First-principles data

the ordered SrMg0.5Zn0.5 (110) surface (P4/mmm) (5.5 Å thin film) was studied in hybrid DFT (HSE06) (remark: doubtful), where its DOS within ~0.2 eV of E_F equals 0.714 states/eV per atom.